DFT results

bare Mo(110), C atom (bonded to H and 2 C, and to Mo of the surface; one of 2 alike) of intact adsorbed Pt(MeCp)Me3, coverage 0.89 per nm² by PBEsol ΔSCF on r2SCAN+rVV10 geometries (remark: its lab check passed, but had no case like this; partly dissociated, with a bond stretched by over 18%) -> carbon 1s electron binding energy below the Fermi level after calibration against a single experimental peak 283.70 eV
hydroxylated α-cristobalite SiO2(101) (single silanols, 4.9 OH/nm²), C atom (in C7H15N2, which has no bond to the surface; bonded to 3 H and C; one of 2 alike) of reacted N,N'-dimethyl-2,4-pentanediimine (enamine) (turned into C7H15N2 (with H from the slab, with no bond to the surface)), areal coverage of 0.61 per square nanometer by r2SCAN ΔSCF on r2SCAN+rVV10 geometries (remark: its lab check passed, but had no case like this; other products may be lower) -> C 1s core-level binding energy (CLBE, from the surface's pre-adsorption vacuum level, aligned to one measured peak) 291.17 eV
amorphous HfO2 surface at a coverage of 6.7 OH per nm², C atom (bonded to 2 H, C and Ga; one of 3 alike) of intact adsorbed GaEt3, areal coverage of 0.84 per square nanometer by r2SCAN ΔSCF on r2SCAN+rVV10 geometries (remark: its lab check passed, but had no case like this; one small patch, and a learned potential made the glass) -> C 1s core-level binding energy (CLBE, from the surface's pre-adsorption vacuum level, aligned to one measured peak) 287.47 eV
adsorbate-free W(110), C atom (bonded to O and 2 C, and to W of the surface) of intact adsorbed acetylacetone (enol), areal coverage of 0.88 per square nanometer by PBEsol ΔSCF on r2SCAN+rVV10 geometries (remark: its lab check passed, but had no case like this) -> carbon 1s electron binding energy below the Fermi level after calibration against a single experimental peak 286.12 eV